a free-standing (100) film of 8 cation layers cut from rock salt (Fm-3m) GaN, 2×2 cell, with 2 HF taken up on each face per 36 Å² cell; r²SCAN+rVV10 (remark: not checked against measurements; the film left that phase as it relaxed, and what it became depends on the search); effective coordination number in cation layer 1 (counted from the surface, mean of both faces): 3.9; effective coordination number in cation layer 2 (counted from the surface, mean of both faces): 4.0; effective coordination number in cation layer 3 (counted from the surface, mean of both faces): 4.0; effective coordination number in cation layer 4 (counted from the surface, mean of both faces): 4.0